Task: estimate the DFT-HSE06 result for extra In atom at an interstitial site near the amorphous HfO2/amorphous In3GaZn2O8 interface (5.3 Å into the amorphous HfO2 from interface 1, bonded to 6 O at charge +3, bonded to 1 Hf + 4 O at charge +1) (remark: one site in one model; one charge is only metastable; includes a wider rearrangement of the stack; the defect moves or rebonds away from this site; not converged with the cell's size; its depth differs with its charge; this method missed its lab check; includes rebonding).
Answer: vertical charge transition level above the VBM of amorphous In3GaZn2O8 (charge +2 → +3) 1.03 eV, E_rel (q: +2 → +3, after the vertical transition) 1.66 eV and 1D configuration coordinate offset ΔQ, charge states +3/+2 23.4 amu^½ Å